Simulation summary

When an unsupported 6-cation-layer (111) slab cleaved from ferroelectric o-ZrO2 (Pca21) (polar axis c, with 1 × (OH⁻ added on the positive face and H⁺ added on the negative face), doped with 1 Si for Zr per 46 Å² cell, dopants in the middle layers) is calculated with PBEsol on r2SCAN+rVV10 geometries (remark: not checked against measurements; sensitive to the arrangement of H; its sign can depend on which middle layer the dopants took), the vacuum-level offset of the doped film minus that of the undoped film (positively polarized surface relative to negatively polarized surface) is 0.31 eV.
When a C atom (in C6H14N; bonded to H, N and 2 C; C-N 1.51 Å, C-C 1.53 Å) of the adsorbed product of the step SiH3(NiPr2) → SiH3* + NiPr2* on W(110)-(2×1)-O (θ = 1/2, 3-fold hollow sites) (coverage 0.88 per nm²) is calculated with PBEsol ΔSCF on r2SCAN+rVV10 geometries (remark: not checked against measurements; the product may have lower forms), the core-level C 1s binding-energy shift (relative to C bonded to H, N and 2 C in gaseous SiH3(NiPr2), after adding the adsorbate-free surface's work function) is -1.25 eV.
We ran r2SCAN with half a core hole on an O atom (neighbours Ga at 1.86 Å (which has 5 O), Ga at 1.92 Å (6 O), Ga at 1.95 Å (5 O)) in amorphous Ga2O3 (defect-free, quenched sample 7, 1 eV broadening, energy scale calibrated to ZnO's measured peak) (remark: not checked against measurements; a learned potential made the glass) and found that its σ_peak (O K-edge absorption, 1st of 4 peaks) is 1.02 Mb, its σ_peak (O K-edge, 2nd of 4 peaks) is 0.88 Mb, its O K-edge XANES peak cross-section (peak 3 of 4) is 1.08 Mb and its oxygen K-edge X-ray absorption cross section at peak 4 of 4 is 0.48 Mb.
When Zn on Al's site next to a vacancy of N in wurtzite AlN (P63mc) (charge +1, spin 1/2, about Cs symmetry, nucleus: Al with 4 N at 1.88 to 1.91 Å, 2.99 Å from the atom with the most spin, mean of 2 alike) is calculated with DD-PBE0 on HSE06 geometries (remark: the isotropic part lacks core polarization), the isotropic hyperfine parameter a for ²⁷Al is 5.99 MHz and the ²⁷Al anisotropic hyperfine constant b (A∥ = a + 2b) is 0.48 MHz.
We ran HSE06 on r2SCAN geometries on an O atom (bonded to 3 Ga at 1.85 to 2.16 Å) in amorphous In-Ga-Zn oxide (In:Ga:Zn = 1:4:1) (defect-free, quenched sample 5) (remark: such values missed their lab check; a learned potential made the glass) and found that its electric quadrupole coupling constant C_Q of the O-17 nucleus is -6.28 MHz.
We ran r2SCAN on an unrelaxed geometry taken from a crystal on gaseous Cr(C10H21O)3O (C10H21O has SMILES CC(C)(C)C(C)([O-])C(C)(C)C) (from the crystal with space group C2/c, 4 formula units per primitive cell) and found that its energy of the S = 3/2 state relative to the S = 1/2 state is 195 kJ mol⁻¹ and its energy of the S = 5/2 state relative to the S = 1/2 state is 581 kJ mol⁻¹.
We ran HSE06 hybrid DFT on an interstitial H atom next to Si on the Hf site in hafnon (hafnium orthosilicate) (charge +2, spin 1/2, about C1 symmetry, nucleus: O with 1 Si at 1.64 Å and 2 Hf at 2.16 to 2.23 Å, 2.5 Å from the atom with the most spin) and found that its site-projected net spin of p character (PAW sphere) is 0.107 electrons.
When a 3-atom Re cluster on β-Si3N4(10-10) with 4.5 NH2 and 4.5 NH per nm² (lowest flat-lying form) is calculated with r2SCAN+rVV10 (remark: may include a change of the surface itself; the flat form isn't level), the shortest intracluster Re–Re distance is 2.18 Å, the shortest adsorbate–N(surface) distance is 2.24 Å, the Bader charge transfer from the cluster to the support (positive when the cluster loses electrons) is 0.00 e, the net spin magnetization of the cluster by Hirshfeld partitioning is 2.7 μ_B and the metal–support adhesion energy of the whole cluster, with the free cluster held in its adsorbed shape (positive if bound) is 3.88 eV.
When an O atom (bonded to 1 Ga and 3 Zn at 1.86 to 2.08 Å) in amorphous Ga-Zn-O with Ga:Zn = 1:1 (defect-free, quenched sample 6) is calculated with r2SCAN meta-GGA (remark: such values missed their lab check; a learned potential made the glass), the electric quadrupole coupling constant C_Q of the O-17 nucleus is -2.05 MHz and the η_Q is 0.31.
We ran HSE06 hybrid DFT on Si on C's site near the interface of nitrided SiO2 on 4H-SiC(11-20) (5.3 Å into the 4H-SiC from interface 2, at a site bonded to 4 Si) (remark: one site in one model; one charge is only metastable; this method missed its lab check) and found that its E(+2/+1) − E_V in terms of the 4H-SiC valence band edge is -0.21 eV, its E_C − ε(+2/+1) of 4H-SiC is 3.35 eV, its trap energy E_T − E_V for the +2/+1 transition, with respect to the a-SiO2 valence band is 2.38 eV and its E_C − E_t (+2/+1, a-SiO2) is 5.09 eV.
We ran r2SCAN meta-GGA on heavily doped InSb (F-43m) with 1.56% substitution of Sb by C ([C] = 2.3×10²⁰ cm⁻³) (periodic array of neutral dopants, at the undoped r2SCAN+rVV10 lattice, no spin-orbit coupling) (remark: the same calculation in HSE06 missed its lab check; the doped cell's gap is inverted) and found that its computed doping-induced change in the separation of the host-like conduction and valence band edges is -0.128 eV.
We ran rev-vdW-DF2//r2SCAN+rVV10 on the reaction Cu* + HCl(g) + NH3(g) → Cu vacancy holding 1 H + CuCl(NH3)(g) at a top Cu atom (originally bonded to 1 O) on adsorbate-free Cu2O(111) (1.24 nm² cell) (remark: not checked against measurements; its electronic state is in doubt) and found that its overall reaction energy, normalized per atom removed is -0.55 eV.
We ran r2SCAN+rVV10 on NO at the clean hexagonal La2O3(0001) surface (coverage 0.83 per nm², intact) and found that its q_ads (Bader, net) is -0.16 e, its vacuum level shift upon adsorption is 0.13 eV and its absolute value of the Hirshfeld magnetic moment on the adsorbate is 0.93 μ_B.
We ran HSE06 on r2SCAN+rVV10 geometries on a free-standing (110) film of 2 cation layers cut from α-PbO2-type (Pbcn) GeO2 (indexed on a 4.3 × 5.3 × 4.8 Å cell, bare) (remark: this method missed its lab check; the k-mesh can miss a band edge) and found that its ionization energy (IE) from the bulk VBM to the mean vacuum level of the two faces is 9.13 eV.
When a Si₂Ge≡Ge• centre near the SiO2/relaxed Si0.5Ge0.5(001) interface (0.9 Å into the Si0.5Ge0.5 from interface 1, total charge 0, reaction: Ge• + NH3 → Ge-NH2 + H) is calculated with r2SCAN+rVV10 (remark: one path at one site in one model; the bonds that change differ from those named; the released atom ends up bonded, not free; not checked against measurements), the backward barrier is 0.09 eV.
We ran PBE0-D3(BJ) on r2SCAN+rVV10 geometries on the reaction Si-C + HCl → Si-Cl + H-C of one molecule with one Si-C bond in hydrogenated amorphous silicon carbide (SiC:H) with 42% H (modelled as Si40C44H60) (at one 1.88 Å bond picked as typical, with the attacked Si bonded to 4 C, and the leaving C to 2 H and 2 Si at angles of 107°, 108° and 111° to the bond) (remark: not checked against measurements; the glass is a bond-switching model) and found that its pre-reactive complex energy relative to the separated reactants (free molecule and empty glass) is -0.34 eV.
When the aqueous conversion of [Hf(C6H4O2)(H2O)6]²⁺ (dodecahedral, singlet, ligand bound by 2 phenolic O) to [Hf(C6H5O2)(OH)(H2O)5]²⁺ (dodecahedral, singlet, ligand bound by 1 phenolic O and 1 phenolic OH, protonated at coordinated phenolic O) (balanced by liquid water; ligand, in any protonation state: catecholate) is calculated with PBE0-D3(BJ)/SMD//B3LYP-D4 with no outer waters (remark: not checked against measurements), the ΔG° at 25 °C is 11.8 kJ mol⁻¹.
We ran RPBE on cluster of 6 Re atoms on Ta(110) (lowest form found, unreacted with the surface) (remark: the same calculation in r2SCAN+rVV10 missed its lab check) and found that its E_b/n relative to isolated adatoms (positive = attractive) is 0.19 eV, its energy to remove one atom from the cluster as an isolated adatom is 0.52 eV, its per-atom energy with the bulk metal as zero is 0.55 eV, its mean adsorption energy per atom relative to free atoms (positive = exothermic) is 6.50 eV, its E_4 + E_2 − E_N (adsorbed clusters, N the total number of atoms) is 1.04 eV and its E_3 + E_3 − E_N (adsorbed clusters, N the total number of atoms) is 1.00 eV.
We ran r2SCAN+rVV10//rev-vdW-DF2 on the surface reaction CCHC* → CHC* + C* on HfSi(210) terminated by silicon (axes b < c < a) (remark: not checked against measurements; the surface itself rearranges) and found that its ΔE_rxn (species adsorbed separately) is 0.92 eV.
When wurtzite ZnS with 33.3% Ca on the cation sublattice (stress-free, one quasi-random Zn32Ca16S48 cell, uniform polarization reversal through the layered hexagonal structure) is calculated with DFT (PBEsol) (remark: the same calculation in r2SCAN+rVV10 missed its lab check; real films switch at far lower fields), the forward intrinsic coercive field (maximum-slope estimate from the switching path) is 18.6 MV/cm and the intrinsic coercive field for backward switching, from the steepest slope of the energy path is 18.2 MV/cm.
When Al(CH3)2Cl adsorbed on the CH2CHCH2-precovered (3.3 nm⁻²), Al/Co-terminated CoAl(110) surface (0.91 nm² cell) is calculated with rev-vdW-DF2 (remark: this method missed its lab check on clean surfaces; an adsorbed state may be short-lived; it may split as it lands), the adsorption energy difference from the bare surface (positive if weaker) is 0.08 eV.
When a ferroelectric o-phase (Pca21) ZrO2 (001) layer between two grounded Mo (110) contacts (8 cation planes thick, bcc Mo strained to fit the film, abrupt single-domain model, polarization counted from cubic fluorite, with 1/2 F added for each outermost cation at its top interface, polarized toward the top interface) is calculated with LDA on r2SCAN+rVV10 geometries (remark: not checked against measurements), the E_z in the film (+z along the out-of-plane polarization) is 0.8 MV/cm.
When one fluorine atom introduced into the amorphous Ta50Si20N30 structure (in one cell, at the highest saddle of the easiest endless path, with nearby atoms Ta 2.11, Ta 2.17, N 2.31, N 2.37, Ta 2.40, Ta 2.48, Ta 2.65 Å away) is calculated with r2SCAN meta-GGA (remark: a learned potential made the glass; no mode is imaginary here, as the unstable one also moves the host), the vibrational frequency ν_min of F (lowest of 3 modes, fixed host) is 178 1/cm, the frequency of the second-lowest of the three fluorine vibrational modes with the host held fixed is 335 1/cm and the F vibrational frequency (frozen host, highest of three modes) is 455 1/cm.
We ran r2SCAN meta-GGA on a Sn dopant on an Al site in platinum dialuminide (Fm-3m, no. 225) (remark: not checked against measurements) and found that its solution energy of Sn relative to bulk Sn and bulk Al is 0.76 eV.
When AlSb (space group F-43m) doped with Si to 1.1×10²¹ cm⁻³ (6.25% substitution of Al) (periodic array of neutral dopants, at the undoped r2SCAN+rVV10 lattice, no spin-orbit coupling) is calculated with LAK on r2SCAN geometries (remark: not checked against measurements; its carriers are neither clearly free nor bound), the net magnetic moment per dopant is 0.59 μ_B, the Si magnetic moment is 0.07 μ_B and the magnetic moment on the atoms neighboring Si is 0.16 μ_B.
When inward migration of N at the mixed Mo/Si-terminated (110) surface of tetragonal MoSi2 (the most weakly bound atom of an adsorbed layer of 9.3 N atoms/nm² (5 per cell), with the others left on the surface, from its most stable site on the surface to that up to 2.15 Å deep) is calculated with r2SCAN+rVV10 + harmonic transition-state theory on rescaled rev-vdW-DF2 geometries and vibrations (remark: not checked against measurements; the layer reconstructs the surface, and other reconstructions may be lower; metastable, as a structure with another adatom moved lies lower; a whole plane shifted sideways, so it may depend on the slab's size), the log₁₀(k/s⁻¹) at 200 °C is -0.1, the log₁₀(k/s⁻¹) at 300 °C is 2.2 and the log₁₀(k/s⁻¹) at 400 °C is 3.8.
We ran HSE06 on r2SCAN geometries on a Ga atom (with a share of the trapped electrons; neighbours O at 1.86, 1.91 and 2.28 Å; H at 1.79 Å; nearest metal Ga at 2.47 Å; 1.38 Å from the defect) at an O vacancy holding one H (charge -1; as H on metal; the missing O was bonded to 2 Ga; nearest metals Ga at 1.4 Å, Ga at 1.7 Å, Ga at 2.6 Å, In at 2.9 Å and In at 3.5 Å) in amorphous In-Ga oxide (In:Ga = 1:2) (remark: such values missed their lab check; a learned potential made the glass; metals trap two of the electrons, and in HSE06 such forms are almost never as stable as charge +1) and found that its ⁷¹Ga quadrupole coupling C_Q (eQV_zz/h) is -24.8 MHz and its η_Q is 0.88.
When CO2 on θ-CuAl2(101), Al/Cu termination is calculated with detailed balance with unit sticking on r2SCAN+rVV10//rev-vdW-DF2 (remark: the same calculation in rev-vdW-DF2 missed its lab check on binding energies), the lg(k_des/s⁻¹) at T = 200 °C is 7.7, the lg(k_des/s⁻¹) at T = 300 °C is 9.2 and the lg(k_des/s⁻¹) at T = 400 °C is 10.3.
We ran r2SCAN meta-GGA on an In atom (bonded to 5 O; 3.03 Å from the defect) at interstitial H (charge -1; as H on metal; nearest metals Ga at 1.8 Å, In at 2.1 Å, In at 2.3 Å, In at 3.0 Å and Ga at 3.3 Å) in amorphous In-Ga oxide (In:Ga = 1:1) (remark: such values missed their lab check, which had only other elements; a learned potential made the glass; usually not the lowest form at this charge) and found that its ¹¹⁵In quadrupolar coupling constant C_Q is 291 MHz and its η_Q is 0.61.
When monolayer H-WTe2 on a polar monolayer of α-In2Se3 (2×2 on √3×√3 cells, rotated by 30°, the polar layer strained to fit, as the polar layer's dipole switches from away from H-WTe2 to toward it) is calculated with optB86b-vdW (remark: not checked against measurements; rough, as the gap is nearly or fully closed; sensitive to the choice of valence shells), the total-energy change per area, ΔE_tot/A is 1.94 meV/Å².
When the reaction Pt(CH3)2(Cp)* → Pt(CH3)(Cp)* + CH3* on Pt(111) is calculated with harmonic transition-state theory on r2SCAN+rVV10//rev-vdW-DF2 (remark: the same calculation in rev-vdW-DF2 missed its lab check on barriers; an adsorbate's ring lies on the surface, and has nearly left its metal), the lg(k_fwd/s⁻¹) at 200 °C is 6.7, the lg(k_fwd/s⁻¹) at 300 °C is 7.7, the lg(k_fwd/s⁻¹) at 400 °C is 8.4 and the log10 of the reverse rate coefficient in s⁻¹ per surface site at 300 °C, for unit coverages of the reacting species is 3.7.
We ran HSE06 hybrid DFT on Li on Zn's site next to W on In's site in InGaZnO4 (P2/m) (Ga and Zn ordered in rows, charge 0, spin 1, on the In site with 6 O at a mean 2.19 Å, about C1 symmetry, nucleus: W with 6 O at 1.98 to 2.13 Å, part of the defect and with the most spin) (remark: transition-metal guests' couplings missed their lab check; sensitive to the k-mesh; much of the isotropic part may be the PAW potential's error; the PAW potential made test molecules' isotropic parts too large; rough, as it's sensitive to the k-mesh; the orbital term is left out, and may be large; the isotropic part lacks core polarization; in a test radical the isotropic part was over 25% off the all-electron value) and found that its tungsten-183 isotropic HFCC is -106 MHz.